DFT results

Within hybrid DFT (HSE06), the (100) surface plane of Fe-Pt-Ga compound FePt$_2$Ga (I4/mmm, No. 139) (7.8 Å thick layer) is found to have a calculated band gap of 0.00 eV.
A slab model of the (10$\bar{1}$0) surface of La-Ni-Ga compound LaNi$_2$Ga (approximately 11 Å thick, indexed in the ordered unit cell, with Y on the outermost La sites) was studied in DFT (r2SCAN), where its calculated band gap equals 0.00 eV.
Within rSCAN, ordered Pb$_3$CdTe$_{0.5}$S$_{0.5}$Se$_3$ (I4mm) (remark: doubtful: the gap is so narrow that the bands may be crossed or inverted) is found to have a calculated band gap of 0.08 eV.
a (010)-oriented Ge$_3$Si surface (Pmm2, No. 25) (H-terminated 19.5 Å slab) was studied in vdW-DF3-opt2, where its calculated band gap equals 0.18 eV.